Calculated properties

At the r2SCAN+rVV10 level, a free-standing (10-10) film of 12 cation layers cut from α (corundum, R-3c) Al2O3 (indexed on a 4.8 × 4.8 × 13.0 Å cell, with 9 H2O taken up on each face per 62 Å² cell) (remark: not checked against measurements) shows a surface stress σ_s parallel to the 4.75 Å side of the cell (+ tensile, − compressive) of -0.67 N/m, an in-plane surface stress normal to the 4.75 Å lattice vector (positive = tensile) of -3.41 N/m and an absolute in-plane shear surface stress parallel to the 4.75 Å cell edge of 0.05 N/m.